- gas-phase reaction MoOCl4 + SiH3OSiOSiH3 → MoO(SiCl(OSiH3)2)Cl3, second reactant: a molecular model of a twofold Si, which is a silylene; surface modeled: silica: transition-state theory with Eckart tunneling on ωB97M-V//ωB97X-D3(BJ) (remark: not checked against measurements; overstated, as the saddle lies below the reactants) log10 P_rxn (per collision, T = 100 °C, high-pressure limit) 0.0, log10 P_rxn (per collision, T = 200 °C, high-pressure limit) -0.3, log10 P_rxn (per collision, T = 300 °C, high-pressure limit) -1.0, log10 P_rxn (per collision, T = 400 °C, high-pressure limit) -1.7
- the gas-phase ligand exchange BBr3 + SiCl(CH3)3 → BBr2Cl + SiBr(CH3)3: transition-state theory with Eckart tunneling on ωB97M-V//ωB97X-D3(BJ) (remark: not checked against measurements) log10 P_rxn (per collision, T = 100 °C, high-pressure limit) -19.4, log10 P_rxn (per collision, T = 200 °C, high-pressure limit) -16.6, log10 P_rxn (per collision, T = 300 °C, high-pressure limit) -14.7, log10 P_rxn (per collision, T = 400 °C, high-pressure limit) -13.3
- protonolysis reaction WHBr4(g) + H2(g) → WH2Br3(g) + HBr(g): transition-state theory with Eckart tunneling on ωB97M-V//ωB97X-D3(BJ) (ωB97X-V for some structures) (remark: this method missed its lab check on rates; strong spin-orbit coupling is left out) log10 P_rxn (per collision, T = 100 °C, high-pressure limit) -15.2, log10 P_rxn (per collision, T = 200 °C, high-pressure limit) -12.7, log10 P_rxn (per collision, T = 300 °C, high-pressure limit) -11.0, log10 P_rxn (per collision, T = 400 °C, high-pressure limit) -9.8
- abstraction reaction WOF4 + SiH3 → WOF3 + SiH3F in the gas phase: transition-state theory with Eckart tunneling on ωB97M-V//ωB97X-D3(BJ) (remark: not checked against measurements; a lower saddle may exist; strong spin-orbit coupling is left out) log10 P_rxn (per collision, T = 100 °C, high-pressure limit) -7.4, log10 P_rxn (per collision, T = 200 °C, high-pressure limit) -6.7, log10 P_rxn (per collision, T = 300 °C, high-pressure limit) -6.2, log10 P_rxn (per collision, T = 400 °C, high-pressure limit) -5.9
- gas-phase abstraction Sc(Me-amd)Cp2 + OH → Sc(CH3NC(CH2)NCH3)Cp2 + H2O, Me-amd: N,N'-dimethylacetamidinate: transition-state theory with Eckart tunneling on ωB97M-V//ωB97X-D3(BJ) (remark: not checked against measurements) log10 P_rxn (per collision, T = 100 °C, high-pressure limit) -4.9, log10 P_rxn (per collision, T = 200 °C, high-pressure limit) -4.8, log10 P_rxn (per collision, T = 300 °C, high-pressure limit) -4.8, log10 P_rxn (per collision, T = 400 °C, high-pressure limit) -4.7
- the gas-phase ligand exchange RuF5 + SiH(CH3)3 → RuHF4 + SiF(CH3)3: transition-state theory with Eckart tunneling on ωB97M-V//ωB97X-D3(BJ) (remark: not checked against measurements; in ωB97M-V at 300 °C it's limited by collisions, so only an upper bound; overstated, as the saddle lies below the reactants) log10 P_rxn (per collision, T = 100 °C, high-pressure limit) 0.0, log10 P_rxn (per collision, T = 200 °C, high-pressure limit) 0.0, log10 P_rxn (per collision, T = 300 °C, high-pressure limit) 0.0, log10 P_rxn (per collision, T = 400 °C, high-pressure limit) 0.0